Calculated properties

BaMg₂ [No. 227] / r2SCAN / mean Bader effective charge Q_B of Ba: 0.94 e / mean Bader effective charge Q_B of Mg: -0.47 e
Ba2BiScS5 [Cmc21] / r2SCAN+rVV10 / mean Bader effective charge Q_B of Ba: 1.48 e / mean Bader effective charge Q_B of Bi: 1.27 e / mean Bader effective charge Q_B of Sc: 1.88 e / mean Bader effective charge Q_B of S: -1.22 e